compound & case & theory & remark & result \\
\hline
cleavage of the YCl$_3$–NH$_3$ bond in gas-phase YCl$_3$(NH$_3$) & - & PBE0-D3(BJ)//ωB97X-D3(BJ) & not checked against measurements & bond strength (BDE, 0 K) 1.46 eV \\
CuAu-I Ga$_{0.5}$Al$_{0.5}$As & point defect Ta$_\text{Al}$, ordered alloy & r2SCAN & the spin is unsure & number of unpaired electrons per defect of charge +2 0.0; number of unpaired electrons per defect of charge +1 1; number of unpaired electrons per defect of charge 0 2; μ_Ta in the PAW sphere at defect charge state q = +1 0.62 Bohr magnetons; μ_Ta in the PAW sphere at defect charge state q = 0 1.16 Bohr magnetons \\
HF-mediated Ge–O cleavage of Ge(OH)$_2$F-OSiH$_3$ in water (cluster model for the oxide of SiGe) & 3 additional explicit H₂O, etchant at 1 mol L⁻¹, alternative pathway (associative) rather than the lowest found & ωB97M-V/SMD//B3LYP-D4 & this method missed its lab check & Δ‡G at 25 °C (greatest increase from the reactants or any preceding local minimum) 29.9 kJ/mol \\
HNEt2 adsorbed on bare Co(0001) & coverage 1.19 per nm², intact & r²SCAN+rVV10 & - & surface deformation energy 0.16 eV; adsorbate distortion energy 0.14 eV; interaction energy of the deformed adsorbate and surface -1.57 eV; E$_c$^nl contribution to E$_{ads}$ -0.48 eV \\